When the reaction N-H* + CoCp2 → N-Co(C5H5)* + CpH (CoCp2 = bis(cyclopentadienyl)cobalt) on a-Si3N4 with an areal density of 4.3 per nm² for NH2 and 4.3 per nm² for NH (10 Pa gas pressure, 1.16 nm² cell) is calculated with transition-state theory on r2SCAN+rVV10 (remark: not checked against measurements; its edge-sharing tetrahedra may be unusually reactive; its electronic state is in doubt; one patch of a glass that a learned potential made; the slab has a lower form), the E_a for desorption of the gaseous product (Arrhenius, 250 °C) is 1.34 eV, the log₁₀ of the Arrhenius prefactor for desorption of the gaseous reaction product, in s⁻¹, at 250 °C is 19.3 and the log10 of the desorption rate constant of the gaseous product in s⁻¹ at 250 °C is 6.4.

When the reaction C4H10O3P* + H2O → BuPO3H2 + OH* at a full inhibitor layer of butylphosphonic acid (bound by BuPO3H2 + OH* → PC4H10O3* + H2O; 3.4 per nm²) on amorphous SiO2 with 4.1 OH per nm² (1.45 nm² cell, gas at 10 Pa) is calculated with transition-state theory on optB88-vdW//r2SCAN+rVV10 (remark: r2SCAN+rVV10 missed its lab check on layers' densities and losses; one patch of a glass that a learned potential made; the slab has a lower form), the E_a for desorption of the gaseous product (Arrhenius, 250 °C) is 1.22 eV and the log10 of the desorption rate constant of the gaseous product in s⁻¹ at 250 °C is 8.0.

We ran transition-state theory on ωB97M-V//r2SCAN+rVV10 on the reaction Ru(tmm)(CO)3 → Ru(tmm)(CO)2* + CO (Ru(tmm)(CO)3 = tricarbonyl(trimethylenemethane)ruthenium) at a full inhibitor layer of (dimethylamino)trimethylsilane (bound by SiMe3(NMe2) + H* → SiC3H9* + C2H7N; 2.5 per nm²), less one molecule per cell, on amorphous HfO2 with 6.7 OH per nm² (1.19 nm² cell, gas at 10 Pa) (remark: not checked against measurements; one patch of a glass that a learned potential made; with estimated vibrations) and found that its E_a for desorption of the gaseous product (Arrhenius, 250 °C) is 0.25 eV and its log10 of the desorption rate constant of the gaseous product in s⁻¹ at 250 °C is 11.5.

We ran transition-state theory on optB88-vdW//r2SCAN+rVV10 on the reaction CH3O3S* + H2 → MeSO3H + H* at a full inhibitor layer of methanesulfonic acid (bound by MeSO3H + OH* → CH3SO3* + H2O; 3.6 per nm²) on amorphous Al2O3 with 7.2×10¹⁴ OH/cm² (10 Pa gas pressure, 1.11 nm² cell) (remark: r2SCAN+rVV10 missed its lab check on layers' densities and losses; one patch of a glass that a learned potential made; the reference surface relaxed to a lower form; the slab has a lower form) and found that its E_a for desorption of the gaseous product (Arrhenius, 250 °C) is 1.21 eV and its log10 of the desorption rate constant of the gaseous product in s⁻¹ at 250 °C is 6.3.